Computed values

* Si-N bond scission by aqueous H$_3$PO$_4$ in Si(NH$_2$)$_2$(OH)-NHSiH$_3$ (a model cluster for Si3N4), microsolvated by 3 extra waters, 1 mol/L etchant, associative route, not the most favorable path found: PBE0-D3(BJ)/SMD//B3LYP-D4 (remark: this method missed its lab check; ωB97M-V's Si-N barriers are far below those from measured etch rates) ΔG‡ at 25 °C (maximum rise in G from the reactants or any prior minimum) 51.1 kJ/mol
* the aqueous cleavage of the Si-Cl bond of Si(OSiH3)(OH)2-Cl (a cluster model of SiO2 with leftover Cl) by HF, 3 further explicit waters, etchant at 1 mol/L, an alternative to the lowest path found, direct path with no adduct: PBE0-D3(BJ)/SMD//B3LYP-D4 (remark: this method missed its lab check) ΔG‡ at 25 °C (maximum rise in G from the reactants or any prior minimum) 49.7 kJ/mol